Simulation summary

AsSbSeTe2 (R3m, #160) was studied in DFT-PBE (remark: doubtful: it includes the strain energy of another functional's geometry), where its heat of formation equals -0.10 eV per atom. Within MACE-MPA-0 (machine-learned potential), GaSbO4 (P3121) is found to have a heat of formation of -1.57 eV per atom. HfPtSe4 (P2/m, #10) was studied in DFT-PBE (remark: doubtful: it includes the strain energy of another functional's geometry), where its heat of formation equals -0.79 eV per atom. Mo3NbS4Se4 (P3m1, #156) was studied in PBE+D3(BJ), where its heat of formation equals -0.88 eV per atom. ZrNbF6 (Fm-3m) was studied in DFT-PBE, where its heat of formation equals -2.98 eV per atom. Within PBE+U, EuRhGe (P213, #198) is found to have a heat of formation of -0.64 eV per atom. Within PBEsol+D3, NaLiBi2Se4 (P4mm, #99) (remark: doubtful: it includes the strain energy of another functional's geometry) is found to have a heat of formation of -0.69 eV per atom. AgCuIn (I4mm, #107) was studied in SCAN (remark: doubtful: it includes the strain energy of another functional's geometry), where its heat of formation equals 0.05 eV per atom. SnGe2 (Pnnm) was studied in DFT (r2SCAN) (remark: doubtful: it includes the strain energy of another functional's geometry), where its heat of formation equals 0.39 eV per atom. Within PET-OMAD-S+D3(BJ) (machine-learned potential), InAlN2 (Pmc21, #26) is found to have a heat of formation of -0.79 eV per atom. Within rev-vdW-DF2, PbMoSe4 (P3m1, #156) is found to have a heat of formation of -0.10 eV per atom. Within PET-OMat-S (machine-learned potential), Pb7Sn (P3m1, #156) is found to have a heat of formation of 0.26 eV per atom. Within DFT-PBE, PtAgCu2 (P4/mmm, #123) is found to have a heat of formation of -0.07 eV per atom. Ca2GaPb (Amm2, #38) was studied in DFT-PBEsol, where its heat of formation equals -0.52 eV per atom. HfPbCSn (P3m1, #156) was studied in SevenNet-0 (machine-learned potential), where its heat of formation equals 0.72 eV per atom. Within DFT-PBE, Mo2S3Te (P3m1, #156) (remark: doubtful: it includes the strain energy of another functional's geometry) is found to have a heat of formation of -0.65 eV per atom. Ga3SbPAs (P3m1, #156) was studied in PET-OMAD-S+D3(BJ) (machine-learned potential), where its heat of formation equals -0.19 eV per atom. AuCuSn8 (C222, #21) was studied in DFT-PBEsol, where its heat of formation equals -0.04 eV per atom. Within DFT-PBE, a 2D slab of Sc2C2IBr is found to have a heat of formation of -0.96 eV per atom. Within DFT (r2SCAN), La4PdZnO8 (C2/m, #12) (remark: doubtful: it includes the strain energy of another functional's geometry) is found to have a heat of formation of -2.82 eV per atom. Within rev-vdW-DF2, AgInAsI (R3m, #160) (remark: doubtful: it includes the strain energy of another functional's geometry) is found to have a heat of formation of -0.23 eV per atom. Within DFT-PBE, Co5Rh (Pmm2, #25) is found to have a heat of formation of 0.03 eV per atom. Within DFT-PBE, Ag2B (P42/mnm) is found to have a heat of formation of 0.78 eV per atom. Within PBE+U, RbMn3VO9 (P-6c2, #188) is found to have a heat of formation of -1.76 eV per atom.